DFT results

Lu2ReC2 (space group Pnma, orthorhombic), r2SCAN structure, axes b < a < c by r2SCAN with spin–orbit coupling -> product of bulk resistivity and electron mean free path for current along a, with constant mean free path 26.7 ×10⁻¹⁶ Ω m², ρλ along the b axis at constant λ 21.5 ×10⁻¹⁶ Ω m², ρλ along the c axis at constant λ 34.1 ×10⁻¹⁶ Ω m², resistivity-mean free path product ρλ in the constant-λ approximation (from the orientationally averaged conductivity) 26.5 ×10⁻¹⁶ Ω m²
Y5S7 (space group C2/m, monoclinic), r2SCAN structure, axes b < c < a by LAK -> resistivity-mean free path product ρλ in the constant-λ approximation (from the orientationally averaged conductivity) 64.2 ×10⁻¹⁶ Ω m²
SrHgSn (space group P63mc), r2SCAN structure by LAK (remark: its Fermi surface is small, so slight doping could change this greatly) -> product of bulk resistivity and electron mean free path for current along a, with constant mean free path 160 ×10⁻¹⁶ Ω m², ρλ along the c axis at constant λ 243 ×10⁻¹⁶ Ω m², resistivity-mean free path product ρλ in the constant-λ approximation (from the orientationally averaged conductivity) 181 ×10⁻¹⁶ Ω m²
La3Pt4Zn4 (space group Immm), r2SCAN structure, axes a < b < c by PBEsol -> product of bulk resistivity and electron mean free path for current along a, with constant mean free path 13.5 ×10⁻¹⁶ Ω m², ρλ along the b axis at constant λ 18.4 ×10⁻¹⁶ Ω m², ρλ along the c axis at constant λ 27.3 ×10⁻¹⁶ Ω m², resistivity-mean free path product ρλ in the constant-λ approximation (from the orientationally averaged conductivity) 18.2 ×10⁻¹⁶ Ω m²
Pt5P2 (space group C2/c, monoclinic), r2SCAN structure, axes b < c < a by HSE06 -> resistivity-mean free path product ρλ in the constant-λ approximation (from the orientationally averaged conductivity) 18.9 ×10⁻¹⁶ Ω m²
ScOs2 (space group P6_3/mmc, hexagonal) by TASK (remark: not checked against measurements) -> product of bulk resistivity and electron mean free path for current along a, with constant mean free path 17.9 ×10⁻¹⁶ Ω m², ρλ along the c axis at constant λ 6.08 ×10⁻¹⁶ Ω m², (ρ₀λ)_avg, average over transport directions, constant mean free path 10.9 ×10⁻¹⁶ Ω m²
half-Heusler NiZnSb, r2SCAN structure by HSE06 -> ρ₀ × λ, isotropic constant electron mean free path 9.88 ×10⁻¹⁶ Ω m²
V3Ga2N (space group P4_132, cubic), r2SCAN structure by HSE06 (remark: a lower, magnetic state may exist) -> ρ₀ × λ, isotropic constant electron mean free path 57.5 ×10⁻¹⁶ Ω m²
Hf2CoP (space group P2_1/m, monoclinic), r2SCAN structure, axes b < a < c by PBEsol -> resistivity-mean free path product ρλ in the constant-λ approximation (from the orientationally averaged conductivity) 14.7 ×10⁻¹⁶ Ω m²
RuAl6 (space group Cmcm, orthorhombic), r2SCAN structure, axes b < a < c by r2SCAN with spin–orbit coupling -> product of bulk resistivity and electron mean free path for current along a, with constant mean free path 66.3 ×10⁻¹⁶ Ω m², ρλ along the b axis at constant λ 17.0 ×10⁻¹⁶ Ω m², ρλ along the c axis at constant λ 21.6 ×10⁻¹⁶ Ω m², resistivity-mean free path product ρλ in the constant-λ approximation (from the orientationally averaged conductivity) 25.0 ×10⁻¹⁶ Ω m²
ScRuGe (space group P-62m), r2SCAN structure by PBEsol -> product of bulk resistivity and electron mean free path for current along a, with constant mean free path 483 ×10⁻¹⁶ Ω m², ρλ along the c axis at constant λ 9.19 ×10⁻¹⁶ Ω m², resistivity-mean free path product ρλ in the constant-λ approximation (from the orientationally averaged conductivity) 26.5 ×10⁻¹⁶ Ω m²
Lu4PdGa12 (space group Im-3m, cubic), r2SCAN structure by LAK -> ρ₀ × λ, isotropic constant electron mean free path 30.6 ×10⁻¹⁶ Ω m²
Li2PtIn (space group F-43m, cubic) by HSE06 (remark: not checked against measurements) -> ρ₀ × λ, isotropic constant electron mean free path 9.31 ×10⁻¹⁶ Ω m²
TaNi2Te3 (space group P2_1/m, monoclinic), r2SCAN structure, axes b < a < c by HSE06 (remark: without dispersion, so weakly bound layers or chains may lie too far apart) -> resistivity-mean free path product ρλ in the constant-λ approximation (from the orientationally averaged conductivity) 40.6 ×10⁻¹⁶ Ω m²
MoSi2-type Ti2Pd (space group I4/mmm), r2SCAN structure by r2SCAN -> product of bulk resistivity and electron mean free path for current along a, with constant mean free path 10.1 ×10⁻¹⁶ Ω m², ρλ along the c axis at constant λ 14.1 ×10⁻¹⁶ Ω m², resistivity-mean free path product ρλ in the constant-λ approximation (from the orientationally averaged conductivity) 11.2 ×10⁻¹⁶ Ω m²
Ca2MgPt2 (space group Immm, orthorhombic) by TASK (remark: not checked against measurements) -> product of bulk resistivity and electron mean free path for current along a, with constant mean free path 13.2 ×10⁻¹⁶ Ω m², ρλ along the b axis at constant λ 12.4 ×10⁻¹⁶ Ω m², ρλ along the c axis at constant λ 20.5 ×10⁻¹⁶ Ω m², (ρ₀λ)_avg, average over transport directions, constant mean free path 14.6 ×10⁻¹⁶ Ω m²